HSE06 + spin-orbit coupling run on NaAlGe (P4/nmm) finished: n_i at 300 K = 1.4e+20 per cm³, n_i at 600 K = 1.8e+20 per cm³, n_i at 900 K = 2.3e+20 per cm³
DFT (r2SCAN) run on Ag2CdSiSe2S2 (Fmm2) finished: Raman shift Δν̃ of the most intense peak = 253 1/cm, percentage of the total Raman spectral area in the strongest line = 25, Raman efficiency (strongest line) = 1300 ×10⁻⁹ per cm per sr, sum of the scattering efficiencies of all Raman lines = 4900 ×10⁻⁹ per cm per sr, mean ε_∞ = 6.48
r2SCAN + spin-orbit coupling run on monoclinic Ca2ZnMoO6 (P21/c), CB electrons finished: maximum S²σ/τ at 300 K = 9.5 ×10¹⁰ W/(m K² s), maximum S²σ/τ at 600 K = 15 ×10¹⁰ W/(m K² s), maximum S²σ/τ at 900 K = 15 ×10¹⁰ W/(m K² s)
DFT (r2SCAN) run on tetragonal ScSi2 (scandium disilicide) (I41/amd) finished: total e–ph coupling constant = 0.50, percentage of the electron-phonon coupling constant λ from the three lowest branches = 16 %, superconducting transition temperature = 1.9 K, anisotropic superconducting transition temperature = 2.1 K, McMillan T_c = 2.2 K, T_c^AD = 2.2 K